Computed values

HISS+SOC gives the (100) facet of Cs2SnCl3Br [I4mm, tetragonal] (film thickness 5.5 Å) a computed smallest direct gap of 3.991 eV.